Computed values

With revPBE, we obtain for La4FeSb2Se10 (space group Pbcm) a ΔEf of -1.2 eV/atom.